Simulation summary

crystal	space group	system	method	remark	result
transition state of the gas-phase reaction Hf(CH3)2Cp2 + SiCl(OSiH3)3 → Hf(CH3)Cp2Cl + Si(CH3)(OSiH3)3	-	singlet path; second reactant: a molecular model of a chloride; surface modeled: silica	ωB97X-D3(BJ)	-	length of the forming Si–C bond 2.03 angstrom; MBO(Si···C) for the bond being formed 0.78
amorphous oxide with a metal composition of In:Ga:Zn = 4:2:3	-	Zn atom (bonded to 5 O at 1.94 to 2.17 Å), defect-free, quenched sample 5	HSE06 on r2SCAN geometries	such values missed their lab check; a learned potential made the glass	C_Q (e²qQ/h) of ⁶⁷Zn -9.9 MHz
trisilylamine adsorbed on bare θ-TaN(0001), ending in Ta	-	coverage 1.12 per nm², intact	vdW-DF2	the same calculation in r2SCAN+rVV10 missed its lab check; the surface is metastable, as it has a lower form; at best metastable, as a reacted form is lower in r2SCAN+rVV10	ΔE_ads (negative means binding) -4.35 eV
decomposition of surface-bound CH3NH2 to CH3* and NH2* on Ru/Si-terminated CsCl-type RuSi (110)	-	-	rev-vdW-DF2	-	length of the breaking C-N bond in the transition state 2.31 angstrom; TS imaginary mode frequency with a frozen slab (absolute value) 500 1/cm; q_Bader(ads) at the TS -0.29 e; ZPE(TS) − ZPE(reactant state) -0.22 eV
beta-Si3N4	P63/m	Ge on Si's site next to interstitial H, charge 0, spin 1/2, about Cs symmetry, nucleus: N with 3 Si at 1.74 Å, 3.61 Å from the atom with the most spin	DD-PBE0 on HSE06 geometries	this charge is never the stable one	isotropic part of the nitrogen-14 hyperfine tensor 1.79 MHz; ¹⁴N anisotropic hyperfine constant b (A∥ = a + 2b) 0.97 MHz; ¹⁴N nuclear quadrupole coupling constant -2.34 MHz; spin density integrated over the atom's Voronoi cell 0.025 electrons
non-crystalline InGaZnO4 formed by cooling at 270 kelvin per picosecond	-	O atom (bonded to 2 In and 1 Zn at 2.01 to 2.05 Å), defect-free, quenched sample 5	HSE06 on r2SCAN geometries	such values missed their lab check; a learned potential made the glass; the sign means little, as η is near 1	NQCC C_Q for ¹⁷O -4.35 MHz
OH-covered bixbyite-type In2O3(111) with 3.4 nm⁻² bridge-bonded OH, after one-for-one Br-for-OH exchange of 0.6 OH nm⁻²	-	1.78 nm² cell	rev-vdW-DF2//r2SCAN+rVV10	-	change in vacuum level on surface modification, aligned to the potential in the slab interior 0.35 eV
fcc Al(111) / Si-terminated fluorite NiSi2(111) junction	-	listed from the bottom up, matched at 13:7 surface cells, strained by up to 0.5%, each crystal's close-packed rows turned from the last one's by 5°	r2SCAN + Landauer transport	this method missed its lab check on sharp joins of pure metals; an idealized interface	ASR (area-specific resistance) 1.77 fΩ m²; mean electron reflection probability for incidence from the lower Al 76.6 %; average reflection probability of electrons arriving from the overlying NiSi2 40.5 %; ballistic Landauer conductance per unit area 0.3307 ×10¹⁵ S/m²
dried amorphous SiO2 substrate with exposed, strained silicon sites and 1.4 × 10¹⁴ free OH groups per cm²	-	N atom (bonded to 2 C, and to Si of the surface) of intact adsorbed imidazole, coverage 0.69 per nm²	r2SCAN+rVV10	one small patch, and a learned potential made the glass; the surface is metastable, as it has a lower form	shortest N-C bond distance 1.33 angstrom; longest N–C bond length 1.38 angstrom; d(N–Si_surf) 1.87 angstrom; z − z(top heavy atom of the adsorbate-free surface) 0.1 angstrom
bare m-HfO2(-111) surface	-	reaction Hf* + 4 Hhfac(g) → Hf vacancy holding 4 H + Hf(hfac)4(g) at a top Hf atom (originally bonded to 6 O), 1.31 nm² cell	HSE06-D3(BJ)//r2SCAN+rVV10	r2SCAN+rVV10 missed its lab check on which materials etch	overall energy of reaction per atom etched -2.63 eV
a shorted capacitor of polar (Pca21) Hf0.5Zr0.5O2 (001) between Ti-ended TiN(111) electrodes	-	8 cation planes thick, ordered alloy, rock-salt TiN strained to fit the film, abrupt single-domain model, polarization counted from cubic fluorite	TASK on r2SCAN+rVV10 geometries	the same calculation in HSE06 missed its lab check; the film became distorted at an interface	Schottky barrier for electrons ΦBn (P away from the contact) 1.07 eV; electron barrier height for polarization directed toward the interface 0.63 eV; φBp at the interface where P points from the electrode into the film 4.24 eV; hole barrier height for polarization directed toward the interface 4.68 eV
Σ33 (225)[1-10] symmetric tilt grain boundary in rock-salt TiN	-	-	DFT-PBEsol	not checked against measurements	excess energy of the grain boundary per unit area 2.926 J m⁻²
gas-phase reaction YCp2I → YCp2 + I	-	-	a collision-limit estimate on PBE0-D3(BJ)	not checked against measurements	maximum possible log10 k∞ at 200 °C, k∞ in s⁻¹ -27.3; maximum possible log10 k∞ at 300 °C, k∞ in s⁻¹ -19.6; maximum possible log10 k∞ at 400 °C, k∞ in s⁻¹ -14.2
a-TiO2 with an OH site density of 4.1 sites/nm²	-	reaction MoCl5 → MoCl4* + Cl* at a full inhibitor layer of (dimethylamino)trimethylsilane (bound by SiMe3(NMe2) + H* → SiC3H9* + C2H7N; 3.4 per nm²), less one molecule per cell,, 1.46 nm² cell	r2SCAN+rVV10	not checked against measurements; from a constrained structure, not a true saddle; one patch of a glass that a learned potential made	saddle-point energy relative to the isolated reactants -0.72 eV; energy barrier with respect to the adsorbed state 0.22 eV; ΔETS = ETS(with inhibitor) − ETS(without inhibitor), best site on each surface 0.69 eV
the reaction HCO* → CH* + O* on Rh(111) precovered with 4.0 CHC per nm²	-	1.01 nm² cell	harmonic transition-state theory on RPBE//rev-vdW-DF2	the surface itself rearranges; the layer rearranges into a lower form than its reference; counts from the reactant's rearranged layer	log10 of the forward rate coefficient in s⁻¹ at 200 °C -5.1; log10 of the forward rate coefficient in s⁻¹ at 300 °C -1.9; log10 of the forward rate coefficient in s⁻¹ at 400 °C 0.3
a-HfO2 with an OH site density of 6.7 sites/nm²	-	reaction C3H9Si* + H2 → C3H10Si + H* at a full inhibitor layer of (dimethylamino)trimethylsilane (bound by SiMe3(NMe2) + H* → SiC3H9* + C2H7N; 2.5 per nm²), 1.19 nm² cell, gas at 10 Pa	transition-state theory on r2SCAN+rVV10	this method missed its lab check on layers' densities and losses; one patch of a glass that a learned potential made; with estimated vibrations	log10 of the site-normalised net rate (s⁻¹) at 150 °C, parallel reactions not considered -26.2; log10 of the site-normalised net rate (s⁻¹) at 250 °C, parallel reactions not considered -20.8; log10 of the site-normalised net rate (s⁻¹) at 350 °C, parallel reactions not considered -17.1; log10 of the site-normalised net rate (s⁻¹) at 450 °C, parallel reactions not considered -14.5